DFT results

| Formula | Space group | Case | Method | Remark | Result | expt. |
|---|---|---|---|---|---|---|
| intermetallic Ti$_2$PdAg | No. 123 | - | PBEsol | - | average v$_F$ 3.251 10⁵ m/s; VRH shear modulus G 53.68 GPa; isotropic Young's modulus in the Voigt–Reuss–Hill (VRH) scheme 143.6 GPa; elastic tensor component C$_{11}$ 225.8 GPa; elastic tensor component C$_{12}$ 98.69 GPa; elastic tensor component C$_{13}$ 117.6 GPa | - |
| ordered GeS0.5Te0.5Se | Cm | - | PET-MAD-S 1.6+D3(BJ) (machine-learned potential) | - | V/N 30 Å³ per atom | - |
| Pt2Mo-type MoNi$_2$ | - | - | PBEsol | - | ρ(300 K) 16 micro-ohm cm | - |
| Cd$_2$Zn$_3$S$_4$Se | No. 160 | - | PBEsol | doubtful | static ε$_r$ 10 | - |
| TiHfSb (titanium hafnium antimonide) | No. 107 | - | r2SCAN | - | V/N 20 Å³ per atom | - |
| Ba3HfZrTiO9 | P3m1 | +2% biaxial strain in the (0001) plane, other dimensions held | LDA | - | calculated minimum vertical band gap 2.560 eV | - |
| BaCa$_8$As$_2$P$_4$ | No. 1 | - | PBEsol | - | volumetric mass density 2.920 g/cm3; average nearest-neighbour interatomic distance 2.867 Å; cell length a 8.147 Å; lattice parameter b 8.156 Å; c-axis length 8.617 Å; average bond length from As to its 7 closest atoms 3.046 Å | - |
| CoAl | P4/mmm | - | MS0 | - | E$_{form}$ -0.7 eV atom⁻¹ | CoAl (Pm-3m): formation enthalpy -26.4 kcal/mol (298 K) |